DFT results

Formula  Space group  System  Functional  Remark  Result
orthorhombic CsMnCl3·2H2O  Pcca  -  r²SCAN+SOC  -  Mn orbital magnetic moment (spin quantization axis along b) 0.004 Bohr magnetons; Mn orbital moment for magnetization along the c axis 0.004 Bohr magnetons
triclinic K6Co3Cl14 (potassium cobalt chloride)  P1  -  r²SCAN+U+rVV10  -  saturation magnetic polarisation J_s 0.093 T
InAl2N3  Cc  -  DFT (r2SCAN)  signs depend on the cell's orientation  Pockels tensor component r62 -0.45 pm/V; Pockels tensor component r21 -0.45 pm/V; Pockels tensor component r23 0.27 pm/V; Pockels tensor component r13 0.26 pm/V
monoclinic Ti-Fe-Pt compound Ti2Fe3Pt4  C2/m  -  r²SCAN+SOC  -  local orbital moment on Ti with [0.79 0 1] as the spin quantisation axis -0.025 Bohr magnetons; Ti orbital magnetic moment (spin quantization axis along b) -0.022 Bohr magnetons
trigonal BiTiRuO6 (bismuth titanium ruthenium oxide)  P312  -  r²SCAN+SOC  -  local orbital moment on Ru with [0.36 0 1] as the spin quantisation axis -0.019 Bohr magnetons; local orbital moment on O with [0.36 0 1] as the spin quantisation axis 0.004 Bohr magnetons; local orbital moment on Ru with [1 0 −0.39] as the spin quantisation axis -0.016 Bohr magnetons; local orbital moment on O with [1 0 −0.39] as the spin quantisation axis 0.003 Bohr magnetons
triclinic Pb6B10O21  P-1  Ge-for-B substitution (Ge_B), Wyckoff position 2i (0.44, 0.57, 0.8), at the chemical potential limit that most favours the defect  r²SCAN with HSE06 band edges  -  formation energy (charge +1, Fermi level at VBM) -1.22 eV
hexagonal Cs6InS4 (cesium indium sulfide)  P6_3mc  -  r²SCAN+rVV10  -  volume per atom 38.7 Å3/atom
R-3m LaSb5O12(10-14) on R-3 MgTiO3(10-14)  -  -  r²SCAN+rVV10  -  interfacial dipole energy 1.23 eV